DFT results

Task: estimate the PBEsol result for the band of the torsion of OH bonded to Si (one mode per cell) at the reacting site before the step O-HfI3* + NH3 → O-HfI2(NH2)* + HI (earlier: HfI4 binds at O-H and loses I as HI) on low-cristobalite SiO2(101) (single-silanol coverage: 4.9 nm⁻²) (1.6 nm² cell) (remark: not checked against measurements).
Answer: integrated IR absorption intensity per cell, polarised along the surface normal 0.3 km/mol